Computed values

Formula & Symmetry & Case & Functional & Atomic volume [A^3/atom] \\
\hline
LaOsSi$_{3}$ & I4mm, tetragonal & - & DFT-r2SCAN & 18.4 \\
CdHg2ZnS4 & R3m & - & r2SCAN+rVV10 & 23.8 \\
Heusler VFe$_{2}$Ga & - & - & DFT-PBEsol & 11.2 \\
CsRbK2O4 & C2 & - & SCAN & 21.5 \\
Sc$_{2}$SnTe & R3m, rhombohedral & - & PET-MAD-S 1.6 (machine-learned potential) & 25.8 \\
MoN$_{2}$ & P6$_{3}$/mmc, hexagonal & - & PET-OMat-S (machine-learned potential) & 9.6 \\
TaInS$_{2}$ & P-6m2, hexagonal & uniaxially strained by +2.4% along [0001] & TM & 20.7 \\
SrBiPO$_{6}$ & P312, trigonal & - & DFT-r2SCAN & 13.4 \\